Simulation summary

first Si-N cleavage intermediate (silicon nitride cluster model Si(NH2)2(OH)-N(SiH3)2, etchant H3PO4, aqueous), 3 further explicit waters, etchant at 1 mol/L, associative path; at this point: adduct by B3LYP-D4/C-PCM → Si–N distance to the leaving group 1.750 Å
fourth transition state in the aqueous cleavage of the Si-N bond of Si(NHSiH3)2F-NHSiH3 (a cluster model of silicon nitride) by water (helped by H3PO4), 3 further explicit waters, etchant at 1 mol/L, associative path; at this point: Si-O forms by B3LYP-D4/C-PCM → Si–N distance to the leaving group 1.886 Å, imaginary frequency magnitude 45 cm⁻¹, Si-O distance (forming bond) 3.136 Å, angle between the forming bond and the leaving-group bond 72 degrees
second transition state in the aqueous cleavage of the Si-N bond of Si(NHSiH3)2(NH2)-NH2 (a cluster model of silicon nitride) by F⁻, 3 further explicit waters, etchant at 1 mol/L, associative path; at this point: H transfer by B3LYP-D4/C-PCM → Si–N distance to the leaving group 1.884 Å, imaginary frequency magnitude 872 cm⁻¹
first transition state in the aqueous cleavage of the Si-N bond of Si(NH2)3-NH2 (a cluster model of silicon nitride) by two HF, 3 further explicit waters, etchant at 1 mol/L, its parts already together, associative path; at this point: Si-F forms by B3LYP-D4/C-PCM → Si–N distance to the leaving group 1.859 Å, imaginary frequency magnitude 151 cm⁻¹, Si-F distance (forming bond) 2.219 Å, angle between the forming bond and the leaving-group bond 78 degrees